Calculated properties

formula, case, functional, remark, anharmonic wavenumber (Morse estimate) [cm-1]
(101)-oriented alpha-cristobalite SiO₂ with 4.9 Q3 Si-OH surface sites per nm², "band of the free N-H stretch of hydrogen-bonded NH2 bonded to Mo (one mode per cell) at the reacting site after the step O-MoOCl3* + NH3 → O-MoOCl2(NH2)* + HCl (earlier: MoOCl4 binds at O-H and loses Cl as HCl), in-plane cell area of 1.6 nm²", r²SCAN+rVV10, such values missed their lab check in r2SCAN+rVV10; the product may have lower forms; rough for a hydrogen-bonded group, 3382
"monoclinic HfO₂(001) after amination, bearing bridging NH₂ at 3.8 nm⁻² and bridging OH at 3.8 nm⁻²", "band of the O-H stretch of hydrogen-bonded OH bonded to two Hf (3 modes per cell) at the reacting site before the step N-H* + HfCl4 → N-HfCl3* + HCl, in-plane cell area of 1.1 nm²", r²SCAN+rVV10, such values missed their lab check in r2SCAN+rVV10; rough for a hydrogen-bonded group, 2750